First-principles data

formula  space group  theory  birefringence  real part of the refractive index
ThOTe  P4/nmm  r2SCAN, of the electrons alone, at long wavelengths  0.249  3.124
Bi2O2S  Pnnm  r2SCAN, of the electrons alone, at long wavelengths  0.291  3.086